Within EAM (force field), Mg₅Pd₄Co (P4/mmm) is found to have a volume of 17.7 Å³ per atom.

Within PET-MAD-S 1.6 (machine-learned potential), stannite Cu2ZnSiTe4 (I-42m) (+3% uniaxial strain along [110]) is found to have a volume of 27.0 Å³ per atom.

Within PET-MAD-S 1.6 (machine-learned potential), YScTi4Co2 (Pm) is found to have a volume of 17.8 Å³ per atom.

Zr₅TaSi₄ (P4/m) was studied in PBEsol, where its volume equals 17.7 Å³ per atom.